DFT results

With HSE, we obtain for the S–Ga complex (S_N–Ga_Al) in AlN (aluminum nitride) (charge 0, spin 1/2, about Cs symmetry, nucleus: N with 4 Al at 1.86 to 1.90 Å, 3.21 Å from the atom with the most spin) a p-orbital spin population in the atom's PAW sphere of 0.020 electrons.

With HSE, we obtain for the vacancy–Si complex (Vac_Hf–Si_Hf) in zircon-type hafnium silicate (charge -1, spin 1/2, about C1 symmetry, nucleus: O with 1 Si at 1.70 Å and 1 Hf at 2.36 Å, with the most spin) a p-orbital spin population in the atom's PAW sphere of 0.696 electrons.